According to r2SCAN, interstitial N at the coincidence interface of Si-terminated NiSi2(111) with O-terminated α-quartz SiO2(0001) (A = 0.88 nm² per solute, coincidence lattice of 7:4 surface meshes, azimuthal rotation 19.1°, SiO$_{2}$ strained by 2.4% and 2.4%) (remark: not checked against measurements; an idealized interface, with no sites tried inside the SiO2; the partner has distorted; may depend strongly on the coverage; the conductor would break within itself first; the bare oxygen-rich face may have a lower form) has an energy to move a solute from an interstitial site in bulk NiSi$_{2}$ to the NiSi$_{2}$ fracture surface (negative if bound) of -2.43 eV.